TaNb4N5 in Amm2, -1.6% biaxial strain in the (001) plane
functional: DFT-r2SCAN
a-axis lattice constant: 2.833 angstrom
b-axis lattice constant: 2.903 angstrom
length of lattice vector c: 25.80 angstrom
mass per unit volume: 9.744 g/cc
average nearest-neighbor distance: 2.204 angstrom
d_min(N–first shell): 2.199 angstrom

ordered W0.75Mo0.25S0.5Te1.5 in Pm, #6, under an applied pressure of 1 GPa
functional: PBE+D3(BJ)
a-axis lattice constant: 6.236 angstrom
b-axis lattice constant: 3.356 angstrom
length of lattice vector c: 12.93 angstrom
mass per unit volume: 9.068 g/cc
average nearest-neighbor distance: 2.582 angstrom
d_min(S–first shell): 2.387 angstrom